Simulation summary

| Crystal | Space group | System | Method | Ionization potential [eV] |
|---|---|---|---|---|
| LiBaBi | P63/mmc | (11-20) surface, 12.4 Å film | DFT (PBEsol) | 3.22 |